Computed values

At the r2SCAN shifted to the HSE06 gap level, RhSi2O(PO4)3 (P321) shows a refractive index extrapolated to infinite wavelength of 1.62, a clamped-ion dielectric permittivity ε(∞) of 2.62, a n at 589 nm of 1.64, an optical anisotropy Δn in the long-wavelength limit of 0.014, a double refraction for 589 nm light of 0.016 and a reciprocal dispersive power of 54.